First-principles data

1. trigonal VSiC2 (P3m1): MACE-MPA-0 (machine-learned potential) (remark: without LO-TO splitting) highest zone-center phonon 717 cm⁻¹
2. orthorhombic Zr-Co-Ni-Cu compound ZrCoNiCu (Pmmm): SevenNet-0 (machine-learned potential) (remark: without LO-TO splitting) highest zone-center phonon 200 cm⁻¹
3. monoclinic In3BP2Sb2 (Cm): PET-MAD-S 1.6+D3(BJ) (machine-learned potential) (remark: without LO-TO splitting) highest zone-center phonon 558 cm⁻¹
4. hexagonal niobium iridium silicide NbIrSi (P-62m): MACE-MPA-0 (machine-learned potential) (remark: without LO-TO splitting) highest zone-center phonon 368 cm⁻¹
5. monoclinic Ba3Sb2P4 (C2/c): SevenNet-0 (machine-learned potential) (remark: doubtful: it relaxed to a cell whose proportions differ from the given one's by over 8%; without LO-TO splitting) highest zone-center phonon 274 cm⁻¹
6. orthorhombic strontium palladium boride SrPd3B (Imma): PBEsol (remark: without LO-TO splitting) highest zone-center phonon 536 cm⁻¹
7. tetragonal CaGdSeS (P4mm): r²SCAN (remark: not the ground state; without LO-TO splitting) highest zone-center phonon 276 cm⁻¹
8. trigonal Ga5AlSb3As3 (P3m1): PET-OMAD-S (machine-learned potential) (remark: without LO-TO splitting) highest zone-center phonon 330 cm⁻¹
9. tetragonal Ce-Sc-In compound CeSc2In3 (P4/mmm): PET-OMat-S (machine-learned potential) (remark: without LO-TO splitting) highest zone-center phonon 192 cm⁻¹
10. monoclinic Nb-Ta-Pt-Al compound NbTa4PtAl2 (Pm): PET-OMAD-S (machine-learned potential) (remark: without LO-TO splitting) highest zone-center phonon 328 cm⁻¹
11. orthorhombic iron selenide Fe3Se (Cmcm): HSE06 (remark: doubtful: the run may have ended in a false, metastable or unconverged electronic or spin state; without LO-TO splitting) highest zone-center phonon 281 cm⁻¹
12. monoclinic Pt-Ni-Ag-Ti compound Pt2NiAgTi8 (P2/m): EAM (force field) (remark: without LO-TO splitting) highest zone-center phonon 295 cm⁻¹
13. FeCo4Ga3 (P4/mmm): PET-OMat-S (machine-learned potential) (remark: without LO-TO splitting) highest zone-center phonon 277 cm⁻¹
14. triclinic Zn3GeO4 (P1): SevenNet-0 (machine-learned potential) (remark: without LO-TO splitting) highest zone-center phonon 683 cm⁻¹
15. cubic titanium rhodium boride TiRh3B (Pm-3m): PET-MAD-S 1.6 (machine-learned potential) (remark: without LO-TO splitting) highest zone-center phonon 620 cm⁻¹
16. monoclinic Ti-Ta-Mo compound TiTa2Mo4 (C2/m): EAM (force field) (remark: without LO-TO splitting) highest zone-center phonon 273 cm⁻¹
17. cubic barium gallium tantalum oxide Ba2GaTaO6 (Fm-3m): PBEsol (remark: without LO-TO splitting) highest zone-center phonon 789 cm⁻¹
18. rhombohedral ordered Cs0.25Rb0.75GdS2 (R-3m): PBEsol (remark: without LO-TO splitting) highest zone-center phonon 270 cm⁻¹
19. Cs3NaO8 (C2/m): PBEsol (remark: without LO-TO splitting) highest zone-center phonon 1208 cm⁻¹
20. tetragonal ordered In2BiSe0.5S0.5 (I-4m2): SevenNet-0 (machine-learned potential) (remark: without LO-TO splitting) highest zone-center phonon 121 cm⁻¹
21. rhombohedral Y-Pt-Pd compound Y2PtPd3 (R-3m): PBEsol (remark: without LO-TO splitting) highest zone-center phonon 272 cm⁻¹
22. trigonal Cr4Mg2CAs (P-3m1): r²SCAN (remark: doubtful; without LO-TO splitting) highest zone-center phonon 600 cm⁻¹
23. cubic Ni-Fe compound NiFe (Pm-3m): optB86b-vdW (remark: without LO-TO splitting) highest zone-center phonon 207 cm⁻¹
24. hexagonal SiP2O7 (P6_3/m), +2% equibiaxial strain in (0001): PBEsol (remark: without LO-TO splitting) highest zone-center phonon 1255 cm⁻¹; vs measured: unstrained SiP2O7 (cubic, Pa-3): highest zone-centre phonon = 1234 cm⁻¹ (polycrystal, Ag mode, Raman spectroscopy)